Simulation summary

| Crystal | Functional | Remark | Hopping diffusion barrier in the easiest direction [eV] | Barrier for exchange with a surface atom [eV] |
|---|---|---|---|---|
| isolated W adatom on Ta(110) with 25% Cu in the top layer | PBEsol | not checked against measurements; the added element's arrangement is assumed | 1.439 | 0.439 |